Computed values

compound & symmetry & method & remark & result \\
\hline
LaGeSbO6 & P312 & r2SCAN & - & V/N 13.3 Å3/atom \\
(111) surface of copper at 10000 Pa and 400 °C & - & RPBE & counted from water less hydrogen & ΔE_O 1.04 eV \\